Computed values

Hg$_{2}$SSe [P$\bar{4}$m2], +1% biaxial strain parallel to (001), zero out-of-plane strain
functional: PBE
mean NN distance: 2.655 angstrom
shortest Hg–neighbor distance in the first coordination shell: 2.634 angstrom
maximum first-shell Hg–neighbour separation r$_{max}$: 2.717 angstrom

Nb$_{4}$CNS$_{2}$ [P$\bar{3}$m1], applied [1$\bar{1}$00]–[0001] shear of +3.6%
functional: PBE
mean NN distance: 2.283 angstrom
shortest S–neighbor distance in the first coordination shell: 2.578 angstrom
maximum first-shell S–neighbour separation r$_{max}$: 2.687 angstrom

HfTi$_{2}$Nb$_{3}$C$_{5}$N [Cm], applied [001]–[010] shear of +6.75%
functional: PBEsol
mean NN distance: 2.123 angstrom
shortest N–neighbor distance in the first coordination shell: 2.102 angstrom
maximum first-shell N–neighbour separation r$_{max}$: 2.417 angstrom

In5AlP3As3 [P3m1], +3.6% shear strain between [11-20] and [1-100]
functional: PBEsol
mean NN distance: 2.531 angstrom
shortest P–neighbor distance in the first coordination shell: 2.538 angstrom
maximum first-shell P–neighbour separation r$_{max}$: 2.568 angstrom

BiTaTe4 [P-6m2], -2.25% uniaxial strain along [11-20], other dimensions held
functional: rev-vdW-DF2
mean NN distance: 2.972 angstrom
shortest Bi–neighbor distance in the first coordination shell: 3.136 angstrom
maximum first-shell Bi–neighbour separation r$_{max}$: 3.156 angstrom

Co$_{2}$Ni$_{3}$Si$_{10}$ [I4/mmm], -2.25% biaxial strain parallel to (001), zero out-of-plane strain
functional: PBEsol
mean NN distance: 2.266 angstrom
shortest Si–neighbor distance in the first coordination shell: 2.256 angstrom
maximum first-shell Si–neighbour separation r$_{max}$: 2.706 angstrom

Ba$_{3}$TaTi$_{2}$O$_{9}$ [P4/mmm], applied [100]–[001] shear of +2.25%
functional: r2SCAN
mean NN distance: 2.149 angstrom
shortest Ba–neighbor distance in the first coordination shell: 2.739 angstrom
maximum first-shell Ba–neighbour separation r$_{max}$: 2.998 angstrom

HfTaV$_{4}$ [R$\bar{3}$m], -4.5% biaxial strain parallel to (11$\bar{2}$0), zero out-of-plane strain
functional: PBE
mean NN distance: 2.573 angstrom
shortest V–neighbor distance in the first coordination shell: 2.422 angstrom
maximum first-shell V–neighbour separation r$_{max}$: 2.993 angstrom